Simulation summary

formula  symmetry  case  theory  remark  result
beta-gallia  -  beryllium–lithium complex (Be_Ga–Li_Ga), charge 0, spin 1/2, on the Ga site with 4 O at a mean 1.84 Å and the Ga site with 4 O at a mean 1.84 Å, about C1 symmetry, nucleus: Ga with 4 O at 1.82 to 1.86 Å, 3.14 Å from the atom with the most spin  PBEsol on HSE06 geometries  the isotropic part lacks core polarization  Fermi contact term for ⁶⁹Ga -41.8 MHz; b(⁶⁹Ga) (axial hf term, A∥ = a + 2b) 0.94 MHz
cristobalite-like germanium diselenide  I4̄2d, #122  bismuth-on-selenium substitution  DD-RSH-CAM  this method missed its lab check  lower limit of the stable charge states -1 e